Simulation summary

compound & symmetry & system & theory & result \\
\hline
Na2PdP2O7 & Imm2 & - & G0W0 with the Bethe-Salpeter equation (from r2SCAN) & energy of the lowest direct exciton by G0W0 and the Bethe-Salpeter equation 2.27 eV; binding energy of the lowest singlet exciton on G0W0's levels 2.61 eV \\
Y-Mg-Pd compound YMgPd$_{2}$ & Fm$\bar{3}$m & - & PBEsol & net moment 0.0 μB per atom \\
ordered Mg$_{0.5}$Hg$_{0.5}$Se & I$\bar{4}$2d & - & r2SCAN+rVV10 & mean electron mass 0.15 electron masses \\
Li3BiS3 & Pmn21 & - & HSE06 & calculated band gap 1.4 eV \\
KAg3S2 & P-3m1 & - & HSE06 & volume 30 Å³ per atom \\
CaSmCuCoO$_{6}$ & Cm & - & r2SCAN & volume 11 Å³ per atom \\
Li2GeSiO4 & Cm & - & r2SCAN & calculated least direct gap 4.50 eV \\
lutetium indium fluoride (LuInF$_{6}$) & Fm$\bar{3}$m & gap: HSE06, wavelength: 300, thickness: 500 & r2SCAN with independent particles and HSE06's gap, at long wavelengths & long-wave refractive index by independent particles 1.38; long-wave birefringence by independent particles 0.000 \\